First-principles data

film of KNdS2(0001) [R-3m] on MgB7(011) [Imma] by r2SCAN+rVV10 → separation work 0.45 J/m2, closest atomic contact across the interface 2.96 Å, interface dipole (ID) -2.82 eV
film of WSi2(110) [I4/mmm] on ZnTiO3(0001) [R-3] by r2SCAN+rVV10 → closest atomic contact across the interface 2.41 Å, interface dipole (ID) 0.16 eV
BeO(11-20) [P63mc] on a SiC(110) [F-43m] substrate by r2SCAN+rVV10 with HSE06 band edges → valence-band edge of BeO above that of SiC -3.21 eV, conduction-band edge of BeO above that of SiC 4.16 eV
Fm-3m CaF2(111) on R-3 ScCl3(0001) by r2SCAN+rVV10 with HSE06 band edges → valence-band edge of CaF2 above that of ScCl3 -0.98 eV, conduction-band edge of CaF2 above that of ScCl3 3.37 eV
film of Pd(111) [Fm-3m] on RbErS2(10-14) [R-3m] by r2SCAN+rVV10 → closest atomic contact across the interface 2.39 Å, interface dipole (ID) 2.06 eV
YPt2 on Si(111) by r²SCAN → interfacial energy γ -0.77 J/m2
film of W5Si3(100) [I4/mcm] on SiC(100) [F-43m] by r2SCAN+rVV10 (remark: this method failed a lab check: work of separation) → separation work 3.70 J/m2
amorphous SiO2/largely crystalline HfO2 with a mixed oxide layer of 75% Mg and 25% W by r2SCAN with HSE06's opening (remark: a learned potential made the glass) → calculated slab bandgap 4.112 eV